Computed values

We ran r2SCAN+rVV10 on Zr3AlN (010) (Cmcm) on ZrN (100) (Fm-3m) and found that its separation work is 2.52 J/m2, its shortest nearest-neighbour distance across the interface is 2.30 Å and its work function of the film minus that of the substrate is 1.69 eV.

When Au (111) (Fm-3m) on top of Si3N4 (0001) (P63/m), lattice match 2 is calculated with r2SCAN+rVV10 with HSE06 band edges (remark: this method failed a lab check: a barrier's change between two metals on one substrate), the n-type SBH is 4.59 eV and the p-type SBH is 1.20 eV. As measured, Au on Si3N4 (amorphous) has a Schottky barrier for holes of 1.9 eV (film).

We ran r2SCAN+rVV10 with HSE06 band edges on RuAl (100) (Pm-3m) on top of GaN (100) (F-43m) (remark: this method failed a lab check: a barrier's change between two metals on one substrate) and found that its n-type SBH is 1.17 eV and its p-type SBH is 1.84 eV.

When monolayer PtTe2 on Nb2CS2 is calculated with r2SCAN+rVV10 with HSE06 band edges (remark: this method failed a lab check: a barrier's change between two contacts, against spectra), the n-type SBH is 1.01 eV and the p-type SBH is -0.360 eV.

We ran r2SCAN+rVV10 on Zn2TeSe in R3m and found that its shear modulus G is 27 GPa and its Young's modulus E is 70 GPa.

We ran r2SCAN+rVV10 on Hf5Ge3 (10-10) (P63/mcm) on Ca2SnO4 (010) (Pbam) and found that its shortest nearest-neighbour distance across the interface is 1.98 Å and its interface dipole barrier is 0.0387 eV.

We ran r2SCAN+rVV10 with HSE06 band edges on a film of CdCN2 (01-12) (R-3m) on GaP (100) (F-43m) and found that its VBO (film − the substrate) is -1.09 eV and its CBO (film − the substrate) is 0.298 eV.

When Ru2Si (001) (Pnma) on La2Si2O7 (011) (P21/c) is calculated with r2SCAN+rVV10 (remark: this method failed a lab check: work of separation), the separation work is 0.956 J/m2.